First-principles data

B3 BeSe, P = 8 GPa | GW (G₀W₀@PBE) | calculated smallest direct gap: 6.275 eV [measured: BeSe (zincblende, F-43m) at ambient pressure: smallest direct gap 5.5 eV (direct gap at zone centre)]
MgO, ε_biax = -3.6% in the (111) plane, all other strains zero | DFT-PBEsol | calculated smallest direct gap: 5.241 eV [measured: unstrained MgO (rock salt, Fm-3m): band gap 7.7 eV]
BeHgS2 (R3m) | HSE06@PBE | calculated smallest direct gap: 1.874 eV
hexagonal diamond Si (P6_3/mmc, #194), shear strain of +2.25% between the [1-100] and [11-20] directions | GW (G₀W₀@PBE) | calculated smallest direct gap: 1.514 eV [measured: unstrained Si (phase not stated): smallest direct gap 3.4 eV (4 K)]